vdW-DF2 gives NiMg4O5 [C2/m] a calculated electronic band gap of 1.63 eV.

PBEsol predicts that the HfCu2P2 (10-11) surface [P-3m1] (film 8.6 angstroms in thickness) has a calculated electronic band gap of 0.00 eV.